Simulation summary

- Co2Pt in Pnma, (1 0 0) surface plane, 7.7 Å thick layer: HSE (remark: doubtful: the cells may be in different spin or electronic states, so their differences needn't come from the stated change) work function Φ 4.49 eV
- V3Mo2 in R-3m: r2SCAN+SOC N(E) within ~0.2 eV of E_F 0.833 states/eV per atom
- La3Ni4Si2 in C2/m: GGA-PBEsol N(E) within ~0.2 eV of E_F 0.785 states/eV per atom, modulus of rigidity (Hill average) 26.51 GPa, aggregate Young's modulus Y (VRH) 72.17 GPa, Poisson's ratio (Hill) 0.361, aggregate compressional wave velocity V_P 4.207 km/s, aggregate shear-wave velocity V_S 1.961 km/s
- YAlGeO5 in Pbam, magnesium atom occupying an aluminum lattice site, substituted fraction x = 1/4: HISS computed largest E_g near the Fermi energy 4.093 eV, computed HOMO-LUMO energy gap ΔE_HL 2.834 eV, net spin magnetic moment per cell 1 μB, maximum spin magnetic moment on a single atom 0.455 μB